Calculated properties

Q: What does harmonic transition-state theory on r2SCAN+rVV10//rev-vdW-DF2 give for WF₆(a) + Si(CH₃)₃(a) → WF₅(a) + SiF(CH₃)₃(a) on a W(110) surface (remark: the same calculation in rev-vdW-DF2 missed its lab check on barriers; the path may rise further; a lower path, on which other bonds change too, may exist; only an estimate, as no saddle converged; further bonds break past the saddle)?
A: The log10 of the reverse rate coefficient in s⁻¹ per surface site at 300 °C, for unit coverages of the reacting species is -5.9.

Q: What does LAK + Landauer transport give for Co substituting for Ni at the (101) twin boundary in MnP-type NiSi (1.98 solute atoms per nm²) (remark: the same calculation in r2SCAN missed its lab check on pure metals' clean boundaries; a lower structure may exist; the solute hardly binds there; the solute's site lies off the boundary plane; may not be converged)?
A: The solute-induced increase in specific grain boundary resistance is 0.4 fΩ m², the RA is 2.15 fΩ m², the R̄ is 57.1 % and the Landauer conductance per unit cross-sectional area is 0.2654 ×10¹⁵ S/m².

Task: estimate the hybrid DFT (HSE06) result for a defect pair of a lanthanum atom occupying a zirconium lattice site and a scandium atom occupying a hafnium lattice site in ordered Hf₀.₅Zr₀.₅O₂ [Pc] (an ordered alloy, in its lowest form at each charge) (remark: the pair may not be bound; not checked against measurements).
Answer: ΔEf (q = -2, EF = E_VBM) at a hydrostatic volume change ΔV/V0 = -1.5% 304 meV, ΔEf (q = -2, EF = E_VBM) at a hydrostatic volume change ΔV/V0 = +1.5% -288 meV, formation energy at -2% (001) biaxial strain relative to the unstrained crystal, charge state -2, Fermi level at the valence band maximum 481 meV, formation energy at +2% (001) biaxial strain relative to the unstrained crystal, charge state -2, Fermi level at the valence band maximum -455 meV, ΔEf (q = -2, EF = E_VBM) at -1% strain under uniaxial stress along [100] 25 meV and ΔEf (q = -2, EF = E_VBM) at +1% strain under uniaxial stress along [100] -26 meV

Q: What does hybrid DFT (HSE06) give for interstitial H near the interface of Al2O3 on cation-terminated In0.5Ga0.5As(001) (0.6 Å into the amorphous Al2O3 from interface 1, the upper cation-terminated (001) face of In0.5Ga0.5As against Al2O3, bonded to 1 O at charge +1, bonded to 1 O at charge -1) (remark: one site in one model; includes a wider rearrangement of the stack; the H stays a proton, with its electrons on the stack's own atoms; not converged with the cell's size; this method missed its lab check)?
A: The U_eff (q = 0) is -1.02 eV.

Task: estimate the r2SCAN+rVV10 result for the reaction GaCl(g) → GaCl* (adsorption of a growth species) on clean GaAs (110) (1.35 nm² cell) (remark: not checked against measurements).
Answer: energy change on adsorption ΔE -1.12 eV

Task: estimate the DFT (r2SCAN) result for an N dangling bond (backed by two Si and one Ga) with added F near the interface of Si3N4 on the polar faces of Al0.25Ga0.75N (1.4 Å into the amorphous Si3N4 from interface 1, the metal face, (0001), of Al0.25Ga0.75N against Si3N4) (remark: one site in one model; one charge is only metastable; the glass itself may hold the carrier; a lower structure may be missing; the passivant doesn't stay bonded at the defect; the defect moves or rebonds away from this site; a nearby site is lower; a lower state of another sort isn't counted; the same calculation in HSE06 missed its lab check).
Answer: 0/-1 CTL relative to the Al₀.₂₅Ga₀.₇₅N VBM 0.44 eV

Q: What does LAK on r2SCAN geometries give for a Zn atom (bonded to 4 O; 3.63 Å from the defect) at an O vacancy holding one H (charge +1; as H on metal; the missing O was bonded to 4 Zn; nearest metals Zn at 1.8 Å, Zn at 2.1 Å, Zn at 2.7 Å, Zn at 2.8 Å and Ga at 3.5 Å) in amorphous In-Ga-Zn oxide (In:Ga:Zn = 1:3:6) (remark: such values missed their lab check; a learned potential made the glass)?
A: The zinc-67 quadrupolar coupling C_Q is 28.3 MHz.

Task: estimate the DFT-PBEsol result for Ti randomly substituted for Rh in cubic Rh [Fm3̄m] (5.8 per 100 lattice sites).
Answer: density ρ 12.2 g/cc and volume change relative to the perfect crystal with the same number of lattice sites (uncertainty at least 0.5 percentage points) 0.5 %

Q: What does r2SCAN+rVV10 give for a shorted capacitor of polar (Pca21) Hf0.5Zr0.5O2 (001) between Si-ended CoSi2(001) electrodes (8 cation planes thick, ordered alloy, fluorite-type CoSi2 strained to fit the film, abrupt single-domain model, polarization counted from cubic fluorite, with 1/2 O removed and 1/2 F added for each outermost cation at its top interface, polarized toward the top interface, planes counted from the interface that the polarization points away from) (remark: not checked against measurements; the electrode is strained by up to 5.1%)?
A: The electronic density of states D(EF) in cation layer 7 is 0.0045 per eV per cation and the electronic density of states D(EF) in cation layer 8 is 0.12 per eV per cation.

Q: What does HSE06 on r2SCAN geometries give for copper interstitial at the P-core Lomer edge dislocation in cubic GaP [F4̄3m] (Burgers vector 1/2⟨110⟩, line along ⟨110⟩, glide plane (001), core structure: 5/7 ring, one defect per 15.4 Å of line) (remark: the same calculation in r2SCAN missed its lab check in Si; may be much too strong, as the cell's other dislocations add to the shear; includes the potential of a charged line, which depends on the cell; the crystal between the cell's cores is strongly sheared)?
A: The defect–dislocation binding energy for q = +1, positive for attraction is 0.09 eV and the defect–dislocation binding energy for q = -1, positive for attraction is 2.32 eV.

Task: estimate the r2SCAN molecular dynamics result for one impact of a neutral 50 eV Ar atom on Cl-terminated Ge(100)-(2×1) (one Cl per dimer atom) (incident along the normal, aimed at a point 0.1 Å from the middle of the widest gap between the top atoms, on a line that passes 0.09 Å from Ge 2.6 Å below the top and 1.91 Å from Ge 4.0 Å below the top, slab at 0 K, depths below the host's highest atom, negative above it) (remark: one trajectory, not a mean).
Answer: E_kin,slab(t = 216.4 fs) 5.28 eV and E_kin,slab(t = 342.4 fs) 4.29 eV

Task: estimate the r2SCAN on HSE06 geometries result for a hafnium atom occupying a germanium lattice site in hexagonal GeO₂ (charge +1, spin 1/2, about C1 symmetry, nucleus: Ge with 4 O at 1.73 to 1.76 Å, 3.59 Å from the atom with the most spin).
Answer: CQ(⁷³Ge) -16.3 MHz and Voronoi spin population of the atom -0.001 electrons

Task: estimate the DFT (r2SCAN) result for cleavage along a (111) plane doped with S at Cu sites in cubic Cu [Fm3̄m] (18.09 S per nm² or 1 per primitive cell of the plane, neutral cell, cut between atomic planes 2.06 Å apart, with S on the relaxed surface after cleaving).
Answer: work function (of the face with S) 5.20 eV

Task: estimate the PBEsol on HSE06 geometries result for Be on Al's site next to Ge on Al's site in wurtzite AlN [P63mc] (charge +1, spin 1/2, about C1 symmetry, nucleus: N with 4 Al at 1.89 to 1.90 Å, 2.88 Å from the atom with the most spin).
Answer: ¹⁴N isotropic hyperfine coupling constant 2.50 MHz, ¹⁴N anisotropic hyperfine constant b (A∥ = a + 2b) 3.00 MHz, ¹⁴N nuclear quadrupole coupling constant 0.30 MHz and Voronoi spin population of the atom 0.057 electrons

Task: estimate the HSE06 ΔSCF on r2SCAN+rVV10 geometries result for a Si atom (in SiH3; bonded to 3 H, and to C of the surface) of reacted SiH4 (split into SiH3 (on C) and H (on Si)) on bare 4H-polytype SiC(112̄0) (coverage 0.93 per nm²) (remark: its lab check passed, but had no case like this; other products may be lower).
Answer: binding energy Eb of the silicon 2p3/2 level with respect to the vacuum level of the surface without adsorbates (calibrated to one measured line) 106.59 eV and Si 2p3/2 chemical shift referenced to the substrate's own Si 2p3/2 line 1.03 eV

Q: What does hybrid DFT (HSE06) give for a defect pair of a calcium atom occupying a gallium lattice site and a phosphorus atom occupying a nitrogen lattice site in GaN (net spin 0 μB at charge +3 and 1 μB at charge +2, in a metastable form at charge +3) (remark: it has rearranged away from the named sites; one charge is never the lowest (negative U); the same atoms are lower as another defect)?
A: The mass-weighted displacement ΔQ between charge states +3 and +2 is 2.12 amu^½ Å and the ΔR_max between charge states +3 and +2 is 0.12 Å.

Task: estimate the DD-r2SCAN result for an arsenic atom occupying a selenium lattice site in ZnSe (in its lowest form at each charge) (remark: not checked against measurements).
Answer: ΔV_rel (q = -1, EF = EV) 0.2 Å³, V_rel (q = -1, EF = CBM) -11.0 Å³, biaxial strain coefficient of the formation energy ((001) plane, tensile strain positive) in charge state -1, Fermi energy at the valence-band maximum -1 meV/% and strain coefficient of the formation energy for uniaxial stress along [110], tension positive, charge state q = -1, EF = VBM 0 meV/%

Task: estimate the G0W0@ωB97X-D3(BJ)//ωB97X-D3(BJ) result for gaseous PH2(tBu) (name: (tert-butyl)phosphine).
Answer: ionization energy of occupied level 1, counted from the highest, degenerate levels grouped 9.4 eV, ionization energy of occupied level 2, counted from the highest, degenerate levels grouped 11.2 eV, ionization energy of occupied level 3, counted from the highest, degenerate levels grouped 12.1 eV, ionization energy of occupied level 4, counted from the highest, degenerate levels grouped 12.9 eV, ionization energy of occupied level 5, counted from the highest, degenerate levels grouped 13.3 eV and ionization energy of occupied level 6, counted from the highest, degenerate levels grouped 14.1 eV

Task: estimate the DD-RSH-CAM result for interstitial Pd in zinc-blende BP [F-43m] (remark: a lower state may be missing; unreliable, as a larger cell changes the relaxation energy greatly; this method missed its lab check on levels).
Answer: lattice reorganization energy λ (e⁻ capture, initial q = +1) 0.47 eV and mean phonon energy Eph for capture of an electron by the +1 charge state 38 meV

Task: estimate the rev-vdW-DF2 result for SiH₂I on the Si-terminated tetragonal MoSi₂(112) surface at an initial Cl coverage of 8.1 atoms/nm² (1.24 nm² cell) (remark: this method missed its lab check on clean surfaces; the surface itself rearranges; the layer rearranges into a lower form than its reference; the layer has a lower arrangement that the search missed; may include a further rebuilding of the surface).
Answer: formation energy relative to SiH₄(g), HI(g) and H₂(g) -0.36 eV and change in adsorption energy relative to the clean surface (positive = weaker binding) 1.36 eV

Q: What does PBEsol ΔSCF on r2SCAN+rVV10 geometries give for a surface Al atom (bonded to 2 F and O, and to Cl of the adsorbate; 0.2 Å above the adsorbate-free surface's top heavy atom) beside reacted SiHCl3 (split into Cl2HSi (on O) and Cl (on Al)) on F/a-Al₂O₃ at 7.2 F atoms nm⁻² (coverage 0.90 per nm²) (remark: its lab check passed, but had no case like this; one small patch, and a learned potential made the glass; the surface is metastable, as it has a lower form; its calibration, in a metal, may not carry over; other products may be lower)?
A: The binding energy Eb of the aluminum 2p3/2 level with respect to the vacuum level of the surface without adsorbates (calibrated to one measured line) is 80.60 eV.

Q: What does r2SCAN-D4/SMD//B3LYP-D4 give for the aqueous cleavage of the Si-Ge bond of SiH2-Ge on an edge of a ten-atom cage cut from silicon and capped with H, as on a (100) face, with Si elsewhere (a cluster model of SiGe) by HF2⁻ (3 further explicit waters, etchant at 1 mol/L, associative path) (remark: this method missed its lab check; the change with temperature is unreliable; rough, as its top isn't a saddle; ωB97M-V's barriers for Ge and SiGe are far above those from measured etch rates)?
A: The log10 of the pseudo-first-order Eyring rate constant per bond in s⁻¹ at 80 °C and 1 mol/L etchant is 0.5.

Task: estimate the ωB97M-V//r2SCAN+rVV10 result for the etch reaction ScF3(s) + 3 Hdmae(g) → Sc(dmae)3(g) + 3 HF(g) (dmae = 2-dimethylaminoethoxide) of bulk crystalline ScF₃ [Pm-3m] (remark: only r2SCAN+rVV10 has a lab check's verdict).
Answer: energy change of the overall reaction per etched atom 3.60 eV

Q: What does PBEsol on r2SCAN geometries give for Pt migration by the vacancy mechanism in Mo3Si [Pm-3n] (on Mo's site, paired with a vacancy of Mo, rich limits set by the pure elements or spontaneous vacancies, ignoring other compounds) (remark: the same calculation in r2SCAN missed its lab check; an upper bound; diffusion in real samples may be far faster)?
A: The diffusion activation energy at the equilibrium vacancy concentration under Mo-rich conditions is 4.11 eV and the diffusion activation energy at the equilibrium vacancy concentration under Si-rich conditions is 3.61 eV.